DFT results

Formula & Space group & Case & Functional & Remark & Result \\
\hline
VFe$_{2}$C & Pna2$_{1}$ & - & PBEsol+DMFT & - & maximum dynamically screened moment of a d shell in the paramagnetic state 0.700 Bohr magnetons; largest instantaneous d-shell moment m$_{inst}$ 1.925 Bohr magnetons; effective mass enhancement 1.760 \\
Co3NiAl4 & P4/mmm & neutral Al vacancy (next to 8 Co), 32-atom cell & PBEsol+DMFT & - & maximum dynamically screened moment of a d shell in the paramagnetic state 0.198 Bohr magnetons; largest instantaneous d-shell moment m$_{inst}$ 1.339 Bohr magnetons \\
RhCu$_{3}$ (100) surface & I4/mmm & 3.7 Å slab & PBEsol+DMFT & - & maximum dynamically screened moment of a d shell in the paramagnetic state 0.223 Bohr magnetons; largest instantaneous d-shell moment m$_{inst}$ 1.131 Bohr magnetons; effective mass enhancement 1.247 \\
L10 MnAl & - & $\mathrm{Ge_{Mn}}$, site fraction 1/16 & PBEsol+DMFT & - & maximum dynamically screened moment of a d shell in the paramagnetic state 2.756 Bohr magnetons; largest instantaneous d-shell moment m$_{inst}$ 3.092 Bohr magnetons \\
CoPt$_{2}$ (001) surface & Cmcm & 5.7 Å slab & PBEsol+DMFT & - & maximum dynamically screened moment of a d shell in the paramagnetic state 1.708 Bohr magnetons; largest instantaneous d-shell moment m$_{inst}$ 1.953 Bohr magnetons \\
TaFeCo$_{4}$ & F$\bar{4}$3m & neutral $\mathrm{Fe_{Co}}$, 24 atoms/cell & PBEsol+DMFT & - & maximum dynamically screened moment of a d shell in the paramagnetic state 2.311 Bohr magnetons; largest instantaneous d-shell moment m$_{inst}$ 2.615 Bohr magnetons \\
perovskite KVF3 & Pm-3m & Rb substituting for K, 1 in 8 & PBEsol+DMFT & not the ground state & maximum dynamically screened moment of a d shell in the paramagnetic state 2.971 Bohr magnetons; largest instantaneous d-shell moment m$_{inst}$ 3.004 Bohr magnetons \\
CsCo$_{2}$P$_{2}$ (100) surface & I4/mmm & 12.7 Å slab & PBEsol+DMFT & - & maximum dynamically screened moment of a d shell in the paramagnetic state 0.393 Bohr magnetons; largest instantaneous d-shell moment m$_{inst}$ 1.421 Bohr magnetons; effective mass enhancement 1.419 \\